Ge3Si5Ta2W2 (Pm); MS2 (remark: doubtful: it includes the strain energy of another functional's geometry); formation enthalpy: -0.19 eV per atom
F2SiSnTe2 (Pmn21); PBE+D2 (remark: doubtful: it includes the strain energy of another functional's geometry); formation enthalpy: -1.23 eV per atom
ordered Sn1.5Ge0.5C (I-4m2); PBE (remark: doubtful: it includes the strain energy of another functional's geometry); formation enthalpy: 0.61 eV per atom
Bi2GaInO6 (R3); PBE (remark: doubtful: it includes the strain energy of another functional's geometry); formation enthalpy: -1.31 eV per atom
AgAu4InSn6 (P3m1); rSCAN (remark: doubtful: it includes the strain energy of another functional's geometry); formation enthalpy: -0.04 eV per atom
titanium orthosilicate (R-3m); SevenNet-l3i5 (machine-learned potential); formation enthalpy: -2.91 eV per atom
ordered Sb2Se0.5S0.5 (Pc); PBEsol; formation enthalpy: -0.02 eV per atom
Li2AgAu (Fm-3m); PBE; formation enthalpy: -0.41 eV per atom